Relaxed structures from a DFT study of interstitial C near the interface of SiO2 on the polar faces of 4H-SiC (model 3)

They can include metastable forms and reference structures, such as a clean host or a free molecule. Learned potentials proposed many of the starting structures, and made any amorphous part.

A periodic cell (C183H16O124Si238, charge -1, net moment 1 μB), relaxed in HSE06:
561
Lattice="10.6704 11.089 0 -11.524 11.089 0 -0.2774 0.1456 26.3739" pbc="T T T"
C 4.11 4.493 0.618
C 3.271 7.48 0.594
C 3.69 15.587 0.608
C 2.841 18.579 0.592
C -0.973 3.013 0.743
C 5.503 9.642 0.691
C -5.594 9.651 0.685
C -3.495 11.881 0.675
C 7.599 11.877 0.689
C -6.501 12.617 0.711
C 4.599 12.615 0.709
C -1.398 14.104 0.736
C -4.399 14.854 0.688
C 6.705 14.856 0.684
C 0.032 0.055 0.76
C 1.951 2.184 0.76
C 1.148 5.221 0.757
C -1.805 5.968 0.803
C -4.789 6.713 0.766
C 6.305 6.708 0.773
C 0.33 8.172 0.8
C -2.589 8.98 0.822
C 8.508 8.98 0.821
C -8.692 10.415 0.84
C 2.409 10.412 0.838
C -0.392 11.144 0.754
C 1.526 13.273 0.753
C 0.723 16.312 0.751
C -2.233 17.059 0.795
C -0.098 19.264 0.799
Si 3.283 13.843 1.243
Si -2.253 4.244 1.333
Si 2.858 5.739 1.277
Si -6.091 7.945 1.305
Si 5.005 7.939 1.313
Si -6.917 10.888 1.292
Si 4.183 10.885 1.291
Si -1.755 12.356 1.282
Si 9.339 12.354 1.289
Si -4.793 13.117 1.319
Si 6.305 13.119 1.321
Si -7.817 13.84 1.251
Si 0.296 14.588 1.345
Si -2.682 15.334 1.327
Si -5.685 16.071 1.315
Si 5.417 16.073 1.309
Si 2.435 16.833 1.27
Si 0.72 3.498 1.352
Si -0.11 6.457 1.379
Si -3.072 7.206 1.357
Si 2.026 8.658 1.379
Si -0.872 9.447 1.415
Si -3.925 10.185 1.371
Si 7.171 10.181 1.379
Si -0.537 17.547 1.373
Si -3.502 18.294 1.356
Si 1.597 19.751 1.38
Si -1.3 20.536 1.417
Si -9.905 11.635 1.632
Si 1.196 11.634 1.628
C 0.742 3.499 3.24
C -2.247 4.237 3.224
C 2.88 5.731 3.185
C -3.084 7.217 3.237
C -6.091 7.943 3.199
C 5.004 7.941 3.206
C -3.934 10.164 3.241
C 7.162 10.162 3.247
C -6.933 10.889 3.201
C 4.166 10.888 3.203
C -1.797 12.366 3.202
C 9.298 12.365 3.208
C -4.8 13.111 3.203
C 6.297 13.112 3.206
C -7.807 13.851 3.172
C 3.293 13.851 3.167
C 0.318 14.588 3.233
C -2.674 15.327 3.217
C -5.671 16.069 3.2
C 5.429 16.07 3.197
C 2.455 16.821 3.179
C -3.512 18.306 3.236
C -0.101 6.46 3.259
C 2.038 8.666 3.264
C -0.922 9.427 3.288
C -0.528 17.549 3.253
C 1.609 19.756 3.263
C -1.351 20.516 3.289
C -9.914 11.633 3.419
C 1.186 11.633 3.416
Si 2.453 4.002 3.836
Si -3.525 5.476 3.843
Si 4.578 6.216 3.838
Si -5.226 11.387 3.849
Si -3.088 13.599 3.838
Si 8.008 13.599 3.845
Si -6.092 14.345 3.824
Si 5.006 14.346 3.825
Si 2.03 15.091 3.831
Si -3.953 16.564 3.84
Si 4.154 17.305 3.833
Si 0.306 1.794 3.915
Si -0.537 4.737 3.869
Si 1.606 6.945 3.878
Si -1.374 7.697 3.885
Si -4.377 8.433 3.851
Si 6.718 8.433 3.855
Si -7.358 9.17 3.863
Si 3.739 9.171 3.868
Si 0.766 9.886 3.949
Si -2.22 10.653 3.875
Si 8.875 10.653 3.88
Si 5.871 11.388 3.854
Si -8.183 12.138 3.89
Si 2.916 12.138 3.89
Si -0.118 12.883 3.909
Si -0.962 15.826 3.861
Si 1.181 18.034 3.871
Si -1.802 18.785 3.882
Si 0.337 20.975 3.949
C 2.459 4.002 5.735
C -3.521 5.476 5.735
C 4.584 6.218 5.73
C -4.377 8.428 5.74
C 6.719 8.429 5.744
C -5.224 11.383 5.737
C 5.872 11.385 5.744
C -3.088 13.601 5.732
C 8.008 13.602 5.739
C -6.084 14.346 5.718
C 5.014 14.345 5.72
C 2.036 15.089 5.731
C -3.949 16.565 5.732
C 4.16 17.306 5.726
C 0.317 1.789 5.79
C -0.528 4.741 5.759
C 1.609 6.953 5.766
C -1.378 7.697 5.77
C -7.359 9.174 5.752
C 3.738 9.176 5.76
C 0.761 9.902 5.818
C -2.229 10.648 5.762
C 8.867 10.648 5.767
C -8.195 12.135 5.77
C 2.902 12.135 5.773
C -0.107 12.877 5.784
C -0.953 15.828 5.751
C 1.183 18.04 5.759
C -1.806 18.784 5.766
C 0.333 20.99 5.817
Si -4.801 13.111 6.347
Si -5.66 16.073 6.348
Si 0.754 3.515 6.391
Si -2.237 4.244 6.364
Si 2.885 5.722 6.378
Si -0.098 6.466 6.394
Si -3.089 7.2 6.37
Si -6.084 7.936 6.369
Si 5.012 7.938 6.375
Si 2.04 8.671 6.414
Si -0.954 9.416 6.413
Si -3.941 10.149 6.368
Si 7.155 10.15 6.376
Si -6.926 10.894 6.38
Si 4.171 10.897 6.391
Si -9.913 11.643 6.403
Si 1.185 11.642 6.407
Si -1.811 12.374 6.381
Si 9.283 12.375 6.391
Si 6.295 13.113 6.358
Si -7.784 13.864 6.369
Si 3.316 13.862 6.374
Si 0.332 14.603 6.383
Si -2.661 15.332 6.354
Si 5.439 16.072 6.354
Si 2.461 16.81 6.373
Si -0.523 17.554 6.385
Si -3.518 18.29 6.367
Si 1.614 19.758 6.407
Si -1.382 20.503 6.411
C -2.228 4.248 8.24
C -3.08 7.202 8.247
C -6.087 7.934 8.25
C -3.938 10.141 8.249
C -4.803 13.108 8.225
C 6.295 13.109 8.235
C -7.791 13.863 8.245
C -2.651 15.337 8.23
C -5.662 16.075 8.23
C 5.438 16.072 8.235
C -3.51 18.292 8.245
C 0.759 3.514 8.275
C 2.882 5.725 8.264
C -0.092 6.476 8.28
C 5.009 7.935 8.258
C 2.036 8.676 8.299
C -0.95 9.421 8.298
C 7.157 10.142 8.259
C -6.933 10.892 8.256
C 4.165 10.895 8.27
C -9.915 11.643 8.288
C 1.181 11.643 8.296
C -1.806 12.369 8.252
C 9.289 12.369 8.262
C 3.311 13.858 8.251
C 0.337 14.601 8.267
C 2.457 16.813 8.257
C -0.516 17.563 8.269
C 1.61 19.763 8.29
C -1.378 20.505 8.293
Si -4.367 14.842 8.826
Si 2.04 2.283 8.916
Si -0.955 3.007 8.885
Si -3.939 3.75 8.852
Si 4.151 4.49 8.885
Si 1.18 5.24 8.914
Si -1.8 5.974 8.891
Si -4.787 6.714 8.862
Si 6.308 6.713 8.863
Si 3.306 7.439 8.924
Si 0.33 8.197 8.947
Si -2.652 8.915 8.917
Si -5.65 9.658 8.876
Si 5.446 9.659 8.889
Si -8.636 10.401 8.909
Si 2.46 10.403 8.922
Si -0.532 11.147 8.929
Si 10.568 11.142 8.919
Si -3.513 11.871 8.854
Si 7.578 11.875 8.874
Si -6.52 12.626 8.865
Si 4.585 12.628 8.89
Si 1.617 13.371 8.919
Si -1.375 14.092 8.868
Si 3.726 15.577 8.886
Si 0.755 16.327 8.905
Si -2.223 17.068 8.872
Si 2.882 18.526 8.916
Si -0.095 19.283 8.938
Si -3.08 20.005 8.917
C -3.937 3.755 10.713
C -4.779 6.723 10.726
C -3.519 11.861 10.721
C 7.574 11.864 10.741
C -6.53 12.626 10.743
C -1.374 14.082 10.742
C -4.361 14.846 10.685
C -5.206 17.805 10.735
C -0.955 2.996 10.76
C 4.143 4.491 10.773
C 1.175 5.244 10.806
C -1.782 5.978 10.771
C 3.297 7.434 10.829
C -2.639 8.908 10.819
C 5.443 9.65 10.768
C -5.652 9.654 10.754
C -8.636 10.404 10.797
C 2.459 10.407 10.813
C -11.624 11.143 10.811
C -0.539 11.157 10.834
C 4.58 12.627 10.776
C -9.479 13.379 10.818
C 1.621 13.379 10.819
C 3.713 15.578 10.765
C 0.748 16.33 10.797
C -2.205 17.073 10.751
C 2.873 18.522 10.818
C -3.066 19.994 10.824
C 0.338 8.214 10.86
C -0.086 19.295 10.852
Si -5.23 4.996 11.296
Si -4.801 13.112 11.265
Si 6.303 13.122 11.345
Si -2.641 15.337 11.295
Si -5.65 16.076 11.291
Si 0.734 3.518 11.407
Si -2.229 4.248 11.361
Si -3.077 7.161 11.434
Si -6.071 7.922 11.376
Si 5.022 7.92 11.384
Si -3.939 10.14 11.373
Si 7.156 10.142 11.385
Si -6.922 10.893 11.379
Si 4.176 10.895 11.402
Si -9.912 11.645 11.422
Si 1.182 11.653 11.436
Si -1.856 12.384 11.417
Si 9.258 12.365 11.404
Si 0.315 14.606 11.401
Si -3.499 18.248 11.422
Si 2.868 5.704 11.472
Si -0.091 6.481 11.459
Si -9.043 8.696 11.481
Si 2.049 8.699 11.496
Si -0.949 9.441 11.509
Si -7.764 13.87 11.461
Si 3.338 13.874 11.479
Si 2.444 16.791 11.463
Si -0.512 17.566 11.45
Si -1.368 20.524 11.5
C -5.28 5.037 13.083
C -4.806 13.094 13.071
C -2.615 15.349 13.113
C -5.668 16.081 13.101
C -2.205 4.248 13.188
C -6.072 7.906 13.24
C -3.955 10.121 13.243
C 6.315 13.097 13.167
C 0.712 3.524 13.281
C -3.075 7.122 13.334
C 5.028 7.881 13.254
C 7.144 10.106 13.252
C -6.902 10.894 13.258
C 4.193 10.883 13.281
C -9.9 11.677 13.3
C 1.183 11.686 13.315
C 9.238 12.343 13.283
C -1.913 12.399 13.339
C 0.281 14.615 13.278
C -3.494 18.194 13.34
C 2.861 5.681 13.429
C -0.063 6.501 13.363
C -9.011 8.727 13.414
C 2.083 8.724 13.435
C -7.725 13.878 13.437
C 3.373 13.885 13.433
C 2.42 16.776 13.408
C -0.491 17.579 13.365
C -0.94 9.471 13.466
C -1.358 20.539 13.456
Si 0.254 1.788 13.806
Si 4.631 6.139 13.847
Si -4.355 8.358 13.817
Si 6.745 8.35 13.821
Si -5.195 11.43 13.75
Si 5.901 11.421 13.795
Si -0.185 12.894 13.826
Si -3.241 13.751 13.835
Si 4.183 17.257 13.836
Si -2.708 2.556 13.905
Si -0.586 4.775 13.883
Si -3.626 5.27 13.911
Si -7.236 9.173 13.946
Si -8.157 12.118 13.902
Si 2.943 12.132 13.909
Si -5.873 14.396 13.865
Si 5.256 14.47 13.91
Si -1.009 15.855 13.873
Si -3.987 16.358 13.854
Si 2.386 3.916 14.028
Si 1.637 6.997 14.035
Si -1.396 7.688 13.99
Si 3.86 9.161 13.966
Si -10.283 9.996 14.047
Si -2.319 10.669 13.979
Si 8.793 10.651 13.967
Si 1.969 15.01 14.018
Si 1.219 18.09 14.018
Si -1.808 18.772 13.991
Si 0.808 10.003 14.061
C -4.359 14.825 15.077
C -4.161 3.989 15.182
O 0.102 1.855 15.418
O 6.715 8.216 15.441
O -4.388 8.272 15.442
O 5.986 11.528 15.421
O -5.072 11.66 15.364
O -0.339 12.972 15.438
O -0.778 4.929 15.519
O 4.854 5.911 15.455
H -1.41 7.665 15.472
O -8.102 11.938 15.525
O 2.992 11.944 15.532
O -1.318 15.935 15.505
O 4.308 17.135 15.455
H -1.831 18.743 15.473
C -3.152 3.081 15.602
O 4.236 9.101 15.597
O -6.865 9.159 15.576
O -2.639 10.693 15.614
O 8.474 10.658 15.601
O 2.053 3.631 15.659
O 1.731 7.166 15.681
O -10.078 10.249 15.693
O 1.014 10.258 15.707
O 1.618 14.74 15.653
O 1.323 18.291 15.657
H -4.356 14.818 16.161
Si 7.131 11.042 16.448
Si -3.99 11.107 16.427
Si 1.004 2.645 16.488
H -2.555 3.174 16.498
Si -5.543 8.746 16.466
Si 5.572 8.704 16.477
Si 0.588 13.754 16.497
Si -9.129 11.264 16.575
Si 1.968 11.274 16.583
Si 4.722 6.016 17.05
Si -0.554 4.901 17.107
Si -1.009 15.986 17.089
Si 4.268 17.156 17.051
Si 1.87 6.749 17.238
Si 1.427 17.867 17.214
O 6.345 9.871 17.282
O -4.798 9.957 17.252
O -9.828 12.54 17.314
O 1.272 12.554 17.32
O -3.627 12.294 17.445
O -0.012 3.42 17.48
O 3.193 5.879 17.482
O -5.873 7.545 17.493
O 5.25 7.485 17.488
O 7.535 12.136 17.539
O -0.419 14.535 17.493
O 0.153 16.983 17.498
O 2.739 17.003 17.509
O 0.635 5.837 17.595
O -8.383 10.547 17.804
O 2.712 10.555 17.813
O -6.02 15.902 17.771
O 5.04 15.969 17.795
O -1.748 5.513 18.023
O -2.194 16.581 18.029
O 1.842 7.864 18.413
O 1.376 18.972 18.398
Si -3.918 12.741 18.944
O 6.582 14.215 18.932
Si 7.167 12.714 18.967
O -4.47 14.257 19.022
Si -5.786 15.18 19.193
Si 5.303 15.173 19.16
Si -1.458 6.282 19.442
O -0.57 7.655 19.436
Si -8.51 10.534 19.415
Si 2.582 10.546 19.423
Si -1.897 17.369 19.442
O -1.014 18.745 19.436
O -7.037 14.258 19.643
O 4.046 14.261 19.631
Si 0.929 8.223 19.715
O -4.996 11.764 19.67
O 6.093 11.756 19.725
Si 0.485 19.321 19.712
O -9.932 9.84 19.842
O 1.166 9.833 19.84
O -2.521 12.644 19.758
O 8.546 12.719 19.818
O -7.259 9.613 19.906
O 3.832 9.633 19.927
O -2.906 6.708 20.002
O -3.349 17.795 19.987
O -8.446 12.026 20.062
O 2.634 12.037 20.069
O -5.051 5.173 20.315
O -5.533 16.324 20.302
O -0.694 5.182 20.372
O -1.129 16.284 20.383
O -5.232 7.829 20.516
O 5.881 7.889 20.505
Si -4.308 6.527 20.77
Si -7.664 13.261 20.765
Si 3.42 13.278 20.76
Si -4.75 17.659 20.76
Si -6.315 8.921 21.022
Si 4.777 8.946 21.041
O 1.38 7.626 21.166
O 0.941 18.722 21.161
Si -5.235 11.676 21.279
Si 5.839 11.695 21.328
Si -2.453 12.731 21.362
Si 8.602 12.8 21.418
O -5.493 10.142 21.721
O -6.486 12.612 21.671
O 4.583 12.636 21.69
O 2.494 14.156 21.747
Si -0.74 4.5 21.831
O 5.569 10.163 21.777
O -8.582 14.132 21.764
O -2.054 14.219 21.787
Si -1.17 15.559 21.822
O -1.698 3.206 21.859
O -7.286 8.148 22.046
O 3.825 8.121 22.043
O -1.402 11.69 21.997
O 9.682 11.775 22.034
O -3.91 12.309 21.958
O 7.159 12.336 22.015
O 2.796 5.692 22.097
O 2.369 16.804 22.1
Si 2.482 7.271 22.296
O -4.413 17.477 22.337
Si 2.044 18.381 22.295
O 0.702 4.126 22.425
O -3.967 6.347 22.35
O 0.275 15.25 22.445
Si 2.299 4.245 22.622
Si 1.876 15.356 22.622
O -1.423 5.572 22.809
O -1.925 16.554 22.821
O -2.316 9.592 23.28
O 8.741 9.661 23.282
Si -2.838 5.971 23.429
Si -3.297 17.086 23.424
Si -1.591 11.03 23.45
Si 9.493 11.083 23.47
O 2.038 7.586 23.861
O 1.596 18.703 23.858
O -11.23 11.047 24.132
O -0.125 11.041 24.125
O 2.691 4.186 24.21
O 2.291 15.285 24.203
O -2.482 7.247 24.333
O -2.832 18.377 24.258
Si -3.037 8.728 24.44
Si -3.449 19.829 24.431
O -3.308 4.863 24.479
O -4.644 8.663 24.528
O -2.513 11.877 24.459
O 8.595 11.935 24.497
O -3.856 16.076 24.524
O 6.472 8.605 24.554
O -6.281 15.147 24.639
O 4.859 15.249 24.618
O -7.137 9.122 24.699
O 3.98 9.085 24.699
O -5.167 11.142 24.69
O 5.969 11.081 24.688
O 6.664 13.498 24.69
O -4.316 13.55 24.671
O 4.084 6.378 24.773
O 3.643 17.504 24.769
Si 3.901 4.798 25.122
Si -7.93 7.743 25.055
Si 3.181 7.71 25.058
Si 3.489 15.921 25.114
Si -5.719 9.699 25.205
Si 5.396 9.656 25.214
Si -3.933 12.092 25.197
Si 7.154 12.076 25.215
Si -4.786 14.969 25.213
Si 6.329 14.962 25.204
Si -10.707 11.49 25.583
Si 0.395 11.487 25.577
O 1.361 1.97 25.734
O 0.936 13.057 25.727
O -2.544 9.404 25.812
O 8.559 9.407 25.812
O -9.36 10.558 25.807
O 1.743 10.557 25.805
H -1.215 3.182 26.02
H 0.817 5.358 26.033
H -5.046 6.861 26.046
H -6.775 12.747 25.988
H 4.331 12.743 25.986
H -1.641 14.272 26.013
H 0.392 16.449 26.027
H -2.052 6.131 26.088
H 6.046 6.853 26.053
H 0.051 8.328 26.078
H -2.482 17.225 26.08
H -0.377 19.423 26.077
